| crystal | symmetry | case | functional | dNN(Nb–O) at q = -1 [angstrom] | off-center distance of the Nb dopant, charge state -1 [angstrom] | dNN(Nb–O) at q = -2 [angstrom] | off-center distance of the Nb dopant, charge state -2 [angstrom] |
|---|---|---|---|---|---|---|---|
| rhombohedral LAO | R-3c | Nb substitutional on La | HSE | 2.14 | 0.85 | 2.15 | 0.78 |